Formula, Case, Theory, Remark, Final-state energy relative to the isolated neutral dangling bond and gas-phase H2O [eV]
"germanium dangling bond with two Si back-bonds and one Ge back-bond near the SiO2/Si0.75Ge0.25(001) interface, Si0.75Ge0.25 relaxed", "1.4 Å into the Si0.75Ge0.25 from interface 1, total charge 0, reaction: Ge• + H2O → Ge-OH + H", LC-ωPBE, "one path at one site in one model; the bonds that change differ from those named; the released atom ends up bonded, not free; the products have a lower arrangement; not checked against measurements", 0.99